According to r²SCAN+SOC, the (10-10) surface plane of C<sub>3</sub>Hf<sub>2</sub>Zr [P-3m1, #164] (8.5 Å slab) has a work function of 3.93 eV.

According to PET-OMat-S (machine-learned potential), ordered MgW<sub>0.5</sub>Mo<sub>0.5</sub>O<sub>4</sub> [C2, #5] has a volume of 13.4 Å³ per atom.